DFT results

Crystal & Space group & Method & Remark & Result \\
\hline
KInS2 & C2/c & vdW-DF2 & - & lattice constant a 11.348 Å; lattice constant b 11.346 Å; lattice constant c 15.294 Å; cell angle β 100.89 degrees \\
barium gadolinium niobate & I4/m, No. 87 & BLYP & of the electrons alone, at long wavelengths & refractive index 2.20; birefringence 0.0196 \\